Relaxed structures from a DFT study of a neutral Bi atom on P's site in clean GaP(110)

They can include metastable forms and reference structures, such as a clean host or a free molecule. Learned potentials proposed many of the starting structures, and made any amorphous part.

A slab (BiGa54H12P53), relaxed in r2SCAN+rVV10 with the first 24 atoms held:
120
Lattice="11.5332 0 0 0 10.8736 0 0 0 30" pbc="T T F"
H 1.922 3.625 6
H 5.767 3.625 6
H 9.611 3.625 6
H 1.922 9.062 6
H 5.767 9.062 6
H 9.611 9.062 6
H 0 0.534 6.114
H 3.844 0.534 6.114
H 7.689 0.534 6.114
H 0 5.97 6.114
H 3.844 5.97 6.114
H 7.689 5.97 6.114
P 0 1.359 7.282
P 3.844 1.359 7.282
P 7.689 1.359 7.282
Ga 1.922 2.718 7.282
Ga 5.767 2.718 7.282
Ga 9.611 2.718 7.282
P 0 6.796 7.282
P 3.844 6.796 7.282
P 7.689 6.796 7.282
Ga 1.922 8.155 7.282
Ga 5.767 8.155 7.282
Ga 9.611 8.155 7.282
P 1.923 4.008 9.223
P 5.766 4.008 9.223
P 9.611 4.008 9.222
Ga 0 5.367 9.167
Ga 3.844 5.367 9.168
Ga 7.688 5.367 9.167
P 1.922 9.445 9.223
P 5.766 9.445 9.223
P 9.611 9.445 9.222
Ga 0 10.804 9.167
Ga 3.844 10.804 9.17
Ga 7.689 10.804 9.167
P 0 1.287 11.102
P 3.844 1.286 11.106
P 7.689 1.287 11.102
Ga 1.923 2.646 11.133
Ga 5.766 2.646 11.133
Ga 9.611 2.646 11.13
P 0.001 6.724 11.101
P 3.844 6.723 11.103
P 7.688 6.724 11.101
Ga 1.923 8.083 11.132
Ga 5.766 8.083 11.132
Ga 9.611 8.082 11.131
P 1.923 4.007 13.047
P 5.766 4.007 13.047
P 9.611 4.008 13.043
Ga 0.001 5.366 13.031
Ga 3.844 5.367 13.034
Ga 7.688 5.366 13.031
P 1.923 9.444 13.046
P 5.766 9.444 13.046
P 9.611 9.444 13.044
Ga 0.001 10.802 13.031
Ga 3.844 10.804 13.04
Ga 7.688 10.802 13.031
P 0.001 1.287 14.958
P 3.844 1.285 14.972
P 7.687 1.287 14.958
Ga 1.923 2.646 14.964
Ga 5.765 2.646 14.964
Ga 9.611 2.643 14.956
P 0.002 6.724 14.958
P 3.844 6.722 14.964
P 7.687 6.724 14.958
Ga 1.924 8.084 14.963
Ga 5.765 8.084 14.963
Ga 9.611 8.081 14.959
P 1.924 4.007 16.881
P 5.765 4.007 16.881
P 9.611 4.01 16.866
Ga 0.001 5.367 16.887
Ga 3.844 5.369 16.897
Ga 7.687 5.367 16.887
P 1.924 9.449 16.879
P 5.765 9.449 16.879
P 9.611 9.451 16.87
Ga 0.001 10.808 16.89
Ga 3.844 10.811 16.914
Ga 7.687 10.808 16.89
P 7.691 1.278 18.824
P 11.531 1.278 18.824
Ga 1.919 2.643 18.793
Ga 5.77 2.643 18.793
Ga 9.611 2.649 18.773
P 3.844 6.708 18.836
P 7.692 6.717 18.814
P 11.53 6.717 18.814
Ga 1.921 8.079 18.783
Ga 5.767 8.079 18.783
Ga 9.611 8.086 18.774
P 3.844 1.28 18.862
P 1.911 4.026 20.717
P 5.778 4.026 20.716
P 9.611 4.033 20.699
P 1.918 9.459 20.712
P 5.771 9.459 20.712
P 9.611 9.456 20.707
Ga 3.844 5.377 20.823
Ga 7.691 5.396 20.792
Ga 11.53 5.396 20.792
Ga 3.844 10.815 20.839
Ga 7.692 10.825 20.802
Ga 11.53 10.825 20.802
Ga 9.611 2.277 22.2
Ga 1.919 7.711 22.234
Ga 5.77 7.711 22.234
Ga 9.611 7.714 22.235
Ga 1.809 2.369 22.334
Ga 5.879 2.369 22.334
P 7.691 6.579 22.849
P 11.531 6.579 22.849
P 7.743 1.139 22.851
P 11.479 1.139 22.851
P 3.844 6.59 22.862
Bi 3.844 1.049 23.387

A slab (BiGa54H12P53), relaxed in r2SCAN+rVV10 with the first 24 atoms held:
120
Lattice="11.5332 0 0 0 10.8736 0 0 0 30" pbc="T T F"
H 1.922 3.625 6
H 5.767 3.625 6
H 9.611 3.625 6
H 1.922 9.062 6
H 5.767 9.062 6
H 9.611 9.062 6
H 0 0.534 6.114
H 3.844 0.534 6.114
H 7.689 0.534 6.114
H 0 5.97 6.114
H 3.844 5.97 6.114
H 7.689 5.97 6.114
P 0 1.359 7.282
P 3.844 1.359 7.282
P 7.689 1.359 7.282
Ga 1.922 2.718 7.282
Ga 5.767 2.718 7.282
Ga 9.611 2.718 7.282
P 0 6.796 7.282
P 3.844 6.796 7.282
P 7.689 6.796 7.282
Ga 1.922 8.155 7.282
Ga 5.767 8.155 7.282
Ga 9.611 8.155 7.282
P 1.923 4.008 9.224
P 5.767 4.009 9.221
P 9.61 4.008 9.224
Ga 0 5.366 9.168
Ga 3.844 5.368 9.169
Ga 7.689 5.368 9.17
P 1.922 9.445 9.221
P 5.767 9.444 9.223
P 9.611 9.445 9.221
Ga 0 10.804 9.167
Ga 3.845 10.803 9.168
Ga 7.689 10.803 9.168
P 0 1.287 11.102
P 3.845 1.285 11.103
P 7.688 1.285 11.103
Ga 1.924 2.645 11.133
Ga 5.767 2.646 11.128
Ga 9.609 2.645 11.133
P 0 6.721 11.102
P 3.845 6.724 11.106
P 7.689 6.724 11.106
Ga 1.922 8.082 11.129
Ga 5.767 8.084 11.134
Ga 9.612 8.082 11.129
P 1.926 4.007 13.048
P 5.767 4.008 13.038
P 9.607 4.007 13.048
Ga 0 5.358 13.03
Ga 3.845 5.369 13.038
Ga 7.688 5.369 13.038
P 1.922 9.443 13.041
P 5.766 9.442 13.05
P 9.611 9.443 13.041
Ga 0 10.803 13.031
Ga 3.844 10.802 13.034
Ga 7.688 10.802 13.034
Ga 1.916 8.074 14.95
Ga 9.617 8.074 14.95
P 0 1.301 14.95
P 3.846 1.284 14.965
P 7.687 1.284 14.965
Ga 1.928 2.648 14.966
Ga 9.605 2.648 14.965
Ga 5.766 2.65 14.953
P 0 6.71 14.958
P 3.845 6.72 14.974
P 7.688 6.72 14.975
Ga 5.767 8.08 14.967
P 1.898 9.449 16.85
P 9.635 9.449 16.85
P 1.924 4.011 16.886
P 5.767 4.004 16.872
P 9.609 4.011 16.886
Ga 0 5.366 16.898
Ga 3.843 5.367 16.914
Ga 7.69 5.366 16.914
P 5.766 9.443 16.882
Ga 0 10.835 16.882
Ga 3.827 10.786 16.887
Ga 7.706 10.786 16.887
Ga 5.767 2.55 18.709
P 3.821 1.249 18.821
P 7.712 1.249 18.821
P 0 1.309 18.824
Ga 1.931 2.667 18.806
Ga 9.602 2.667 18.806
P 0 6.69 18.842
P 3.818 6.743 18.837
P 7.715 6.742 18.837
Ga 1.894 8.09 18.753
Ga 5.767 8.078 18.793
Ga 9.639 8.09 18.753
P 1.898 9.464 20.674
P 5.767 9.459 20.711
P 9.635 9.464 20.674
P 1.907 4.02 20.772
P 9.627 4.02 20.772
Ga 0 10.846 20.786
Ga 3.828 10.793 20.8
Ga 7.705 10.793 20.8
Bi 5.767 3.999 20.937
Ga 0 5.378 20.854
Ga 3.668 5.56 20.894
Ga 7.865 5.56 20.894
Ga 1.936 2.251 22.292
Ga 9.598 2.251 22.292
Ga 1.89 7.813 22.293
Ga 5.767 7.766 22.295
Ga 9.644 7.813 22.293
Ga 5.767 1.958 22.567
P 3.738 0.936 22.947
P 7.796 0.936 22.947
P 0 1.12 22.861
P 0 6.617 22.88
P 3.798 6.718 22.958
P 7.736 6.718 22.958

A slab (BiGa54H12P53), relaxed in r2SCAN+rVV10 with the first 24 atoms held:
120
Lattice="11.5332 0 0 0 10.8736 0 0 0 30" pbc="T T F"
H 1.922 3.625 6
H 5.767 3.625 6
H 9.611 3.625 6
H 1.922 9.062 6
H 5.767 9.062 6
H 9.611 9.062 6
H 0 0.534 6.114
H 3.844 0.534 6.114
H 7.689 0.534 6.114
H 0 5.97 6.114
H 3.844 5.97 6.114
H 7.689 5.97 6.114
P 0 1.359 7.282
P 3.844 1.359 7.282
P 7.689 1.359 7.282
Ga 1.922 2.718 7.282
Ga 5.767 2.718 7.282
Ga 9.611 2.718 7.282
P 0 6.796 7.282
P 3.844 6.796 7.282
P 7.689 6.796 7.282
Ga 1.922 8.155 7.282
Ga 5.767 8.155 7.282
Ga 9.611 8.155 7.282
P 1.922 4.011 9.223
P 5.767 4.011 9.223
P 9.611 4.007 9.224
Ga 3.844 5.369 9.17
Ga 7.69 5.368 9.168
Ga 11.532 5.368 9.168
P 1.922 9.442 9.224
P 5.767 9.442 9.224
P 9.611 9.445 9.223
Ga 0.001 10.802 9.168
Ga 3.844 10.8 9.159
Ga 7.687 10.802 9.168
P 0.004 1.286 11.102
P 3.844 1.29 11.08
P 7.685 1.286 11.102
Ga 1.922 2.649 11.132
Ga 5.766 2.649 11.132
Ga 9.611 2.638 11.13
P 3.844 6.723 11.109
P 7.691 6.722 11.105
P 11.531 6.722 11.105
Ga 1.921 8.082 11.136
Ga 5.768 8.082 11.136
Ga 9.611 8.085 11.136
P 9.611 3.991 13.045
Ga 3.844 5.362 13.039
Ga 7.698 5.355 13.029
Ga 11.524 5.355 13.029
P 9.611 9.462 13.042
Ga 0.005 10.81 13.036
Ga 3.844 10.808 13.001
Ga 7.684 10.81 13.036
P 1.921 4.005 13.053
P 5.768 4.005 13.053
P 1.922 9.444 13.051
P 5.766 9.444 13.051
P 3.844 1.289 14.92
P 7.717 6.724 14.945
P 11.505 6.724 14.945
P 7.691 1.29 14.973
P 11.531 1.29 14.972
Ga 1.916 2.649 14.979
Ga 5.773 2.649 14.979
Ga 9.611 2.656 14.98
P 3.844 6.72 14.967
Ga 1.9 8.053 14.952
Ga 5.788 8.053 14.952
Ga 9.611 8.11 14.958
Ga 3.844 10.676 16.728
P 9.611 4.022 16.9
P 1.894 4.059 16.872
P 5.795 4.059 16.872
Ga 3.844 5.383 16.915
Ga 7.707 5.412 16.899
Ga 11.515 5.412 16.899
P 1.892 9.4 16.867
P 5.797 9.4 16.867
P 9.611 9.455 16.893
Ga 0.004 10.815 16.906
Ga 7.685 10.815 16.906
Ga 9.611 2.641 18.806
Ga 1.752 2.784 18.818
Ga 5.937 2.784 18.818
Ga 1.932 8.094 18.829
Ga 5.757 8.094 18.829
Ga 9.611 8.1 18.813
Bi 3.845 1.227 18.919
P 7.719 1.274 18.855
P 11.504 1.274 18.855
P -0.001 6.731 18.867
P 3.845 6.719 18.858
P 7.69 6.731 18.867
P 9.611 4.031 20.737
P 1.889 4.072 20.783
P 5.8 4.072 20.783
Ga 3.845 5.393 20.837
P 1.901 9.406 20.825
P 5.788 9.406 20.825
P 9.611 9.466 20.755
Ga 7.717 5.423 20.876
Ga 11.506 5.423 20.876
Ga 0.006 10.825 20.852
Ga 7.684 10.825 20.852
Ga 3.845 10.679 21.161
Ga 1.926 2.295 22.289
Ga 5.763 2.295 22.289
Ga 9.611 2.291 22.267
Ga 1.886 7.649 22.332
Ga 5.803 7.649 22.332
Ga 9.611 7.746 22.316
P 0 1.16 22.888
P 7.689 1.16 22.888
P 3.845 6.547 22.91
P 7.736 6.561 22.956
P 11.486 6.56 22.956
P 3.844 1.227 23.052

A slab (BiGa54H12P53), relaxed in r2SCAN+rVV10 with the first 24 atoms held:
120
Lattice="11.5332 0 0 0 10.8736 0 0 0 30" pbc="T T F"
H 1.922 3.625 6
H 5.767 3.625 6
H 9.611 3.625 6
H 1.922 9.062 6
H 5.767 9.062 6
H 9.611 9.062 6
H 0 0.534 6.114
H 3.844 0.534 6.114
H 7.689 0.534 6.114
H 0 5.97 6.114
H 3.844 5.97 6.114
H 7.689 5.97 6.114
P 0 1.359 7.282
P 3.844 1.359 7.282
P 7.689 1.359 7.282
Ga 1.922 2.718 7.282
Ga 5.767 2.718 7.282
Ga 9.611 2.718 7.282
P 0 6.796 7.282
P 3.844 6.796 7.282
P 7.689 6.796 7.282
Ga 1.922 8.155 7.282
Ga 5.767 8.155 7.282
Ga 9.611 8.155 7.282
P 1.925 4.009 9.223
P 5.767 4.015 9.207
P 9.608 4.009 9.223
Ga 0 5.361 9.165
Ga 3.843 5.371 9.17
Ga 7.69 5.371 9.17
P 1.921 9.443 9.224
P 5.767 9.443 9.227
P 9.613 9.443 9.225
Ga 0 10.806 9.171
Ga 3.843 10.803 9.169
Ga 7.69 10.803 9.169
P 0 1.304 11.098
P 3.844 1.286 11.105
P 7.689 1.286 11.105
Ga 1.927 2.653 11.136
Ga 5.767 2.65 11.102
Ga 9.606 2.653 11.136
P 0 6.707 11.103
P 3.843 6.721 11.112
P 7.69 6.721 11.112
Ga 1.913 8.073 11.129
Ga 5.767 8.08 11.139
Ga 9.62 8.073 11.129
P 5.767 4.006 13.008
P 1.892 9.446 13.03
P 9.641 9.446 13.03
Ga 0 10.834 13.03
Ga 3.822 10.773 13.02
Ga 7.711 10.773 13.02
P 1.921 4.009 13.059
P 9.613 4.009 13.059
Ga 0 5.373 13.052
Ga 3.839 5.368 13.051
Ga 7.694 5.368 13.051
P 5.767 9.441 13.054
Ga 5.766 2.503 14.796
P 3.812 1.236 14.951
P 7.721 1.236 14.951
P 0 1.296 14.982
Ga 1.926 2.654 14.979
Ga 9.607 2.654 14.979
P 0 6.73 14.986
P 3.813 6.775 14.955
P 7.72 6.775 14.955
Ga 1.898 8.124 14.965
Ga 5.767 8.096 14.987
Ga 9.635 8.124 14.965
P 1.892 4.011 16.909
Bi 5.767 4.001 16.925
P 9.642 4.011 16.909
Ga 0 5.371 16.926
Ga 3.664 5.524 16.931
Ga 7.87 5.524 16.931
P 1.915 9.458 16.914
P 5.767 9.452 16.911
P 9.618 9.458 16.914
Ga 0 10.827 16.929
Ga 3.845 10.81 16.933
Ga 7.688 10.81 16.933
Ga 1.928 2.652 18.831
Ga 9.605 2.651 18.831
Ga 5.767 8.1 18.83
P 3.81 1.223 18.919
P 7.723 1.223 18.919
P 0 1.286 18.877
P 0 6.722 18.866
P 3.812 6.771 18.903
P 7.721 6.771 18.903
Ga 1.896 8.127 18.857
Ga 9.637 8.127 18.857
Ga 5.767 2.504 19.053
P 1.924 4.028 20.758
P 9.609 4.028 20.758
Ga 0 5.388 20.846
P 1.887 9.455 20.813
P 5.767 9.461 20.779
P 9.646 9.455 20.813
P 5.767 4.028 20.864
Ga 3.838 5.392 20.86
Ga 7.695 5.392 20.86
Ga 3.817 10.787 20.9
Ga 7.716 10.787 20.9
Ga 0 10.854 20.886
Ga 1.927 2.297 22.303
Ga 9.607 2.297 22.303
Ga 1.904 7.691 22.316
Ga 5.767 7.709 22.298
Ga 9.629 7.691 22.316
Ga 5.767 2.277 22.367
P 3.831 1.144 22.928
P 7.702 1.144 22.928
P 0 1.184 22.927
P 0 6.533 22.925
P 3.842 6.58 22.914
P 7.691 6.58 22.914

A slab (BiGa54H12P53), relaxed in r2SCAN+rVV10 with the first 24 atoms held:
120
Lattice="11.5332 0 0 0 10.8736 0 0 0 30" pbc="T T F"
H 1.922 3.625 6
H 5.767 3.625 6
H 9.611 3.625 6
H 1.922 9.062 6
H 5.767 9.062 6
H 9.611 9.062 6
H 0 0.534 6.114
H 3.844 0.534 6.114
H 7.689 0.534 6.114
H 0 5.97 6.114
H 3.844 5.97 6.114
H 7.689 5.97 6.114
P 0 1.359 7.282
P 3.844 1.359 7.282
P 7.689 1.359 7.282
Ga 1.922 2.718 7.282
Ga 5.767 2.718 7.282
Ga 9.611 2.718 7.282
P 0 6.796 7.282
P 3.844 6.796 7.282
P 7.689 6.796 7.282
Ga 1.922 8.155 7.282
Ga 5.767 8.155 7.282
Ga 9.611 8.155 7.282
P 1.919 4.009 9.23
P 5.767 4.013 9.2
P 9.614 4.009 9.23
Ga 0 5.377 9.181
Ga 3.836 5.372 9.18
Ga 7.697 5.372 9.18
P 1.897 9.45 9.212
P 5.767 9.444 9.226
P 9.637 9.45 9.212
Ga 0 10.828 9.173
Ga 3.823 10.78 9.156
Ga 7.71 10.78 9.156
Ga 5.767 2.511 10.981
P 3.812 1.239 11.093
P 7.721 1.239 11.093
P 0 1.297 11.125
Ga 1.926 2.658 11.148
Ga 9.607 2.658 11.148
P 0 6.728 11.128
P 3.812 6.776 11.093
P 7.721 6.776 11.094
Ga 1.898 8.123 11.136
Ga 9.635 8.123 11.136
Ga 5.767 8.096 11.152
P 1.891 4.008 13.081
Bi 5.767 4.004 13.104
P 9.642 4.008 13.081
Ga 0 5.368 13.067
Ga 3.663 5.52 13.066
Ga 7.87 5.52 13.067
P 5.767 9.446 13.078
P 1.914 9.452 13.083
P 9.619 9.453 13.083
Ga 0 10.823 13.068
Ga 3.845 10.803 13.068
Ga 7.688 10.803 13.068
P 3.812 1.234 15.045
P 7.72 1.234 15.045
P 0 1.295 15.009
Ga 1.927 2.653 15.013
Ga 9.606 2.653 15.013
P 0 6.73 15.005
P 3.811 6.777 15.038
P 7.722 6.777 15.039
Ga 1.897 8.124 15.034
Ga 5.767 8.095 15.005
Ga 9.636 8.124 15.034
Ga 5.766 2.502 15.223
P 1.921 4.012 16.932
P 9.612 4.012 16.932
Ga 0 5.376 16.942
Ga 3.839 5.372 16.947
Ga 7.694 5.372 16.947
P 5.766 9.443 16.938
P 5.767 4.009 17.008
P 1.892 9.449 16.969
P 9.641 9.449 16.968
Ga 0 10.839 16.967
Ga 3.822 10.777 16.98
Ga 7.711 10.777 16.98
Ga 5.767 8.075 18.845
P 0 1.298 18.9
P 3.844 1.278 18.899
P 7.689 1.278 18.899
Ga 1.928 2.654 18.851
Ga 5.767 2.653 18.911
Ga 9.605 2.654 18.851
P 0 6.691 18.899
P 3.843 6.708 18.893
P 7.69 6.708 18.893
Ga 1.912 8.067 18.86
Ga 9.622 8.067 18.86
P 1.928 4.02 20.791
P 5.767 4.024 20.84
P 9.606 4.02 20.791
P 1.918 9.458 20.783
P 5.767 9.46 20.774
P 9.615 9.458 20.783
Ga 0 5.372 20.883
Ga 3.844 5.388 20.885
Ga 7.689 5.388 20.885
Ga 0 10.824 20.871
Ga 3.842 10.818 20.876
Ga 7.692 10.818 20.876
Ga 1.925 2.27 22.313
Ga 5.767 2.264 22.343
Ga 9.608 2.27 22.313
Ga 1.919 7.717 22.313
Ga 5.767 7.721 22.308
Ga 9.615 7.717 22.313
P 0 1.141 22.923
P 3.84 1.128 22.931
P 7.693 1.128 22.931
P 0 6.58 22.925
P 3.844 6.593 22.928
P 7.69 6.593 22.928
